Calculations on zinc silicon nitride (ZnSiN2) in R3m with DFT-PBEsol yield a lattice constant a of 3.059 Å, a lattice constant c of 15.49 Å, a crystallographic density D_x of 4.822 g/cc, an average distance from each atom to its closest neighbor of 1.779 Å and a minimum distance between any two atoms of 1.654 Å.

Calculations on CdHg3Br8 in Pmm2 with DFT (LDA) yield a formation energy of -0.83 eV per atom.